First-principles data

PBEsol on HSE06 geometries gives a Sn-for-Hf substitution adjacent to a Ba-for-Hf substitution (Sn_Hf–Ba_Hf) in monoclinic HfO2 (charge -1, spin 1/2, about C1 symmetry, nucleus: Ba with 8 O at 2.38 to 3.21 Å, part of the defect, 4.43 Å from the atom with the most spin) (remark: the isotropic part lacks core polarization) an isotropic ¹³⁷Ba hyperfine coupling a of 78.4 MHz and an anisotropic ¹³⁷Ba hyperfine parameter b (A∥ = a + 2b) of 29.4 MHz.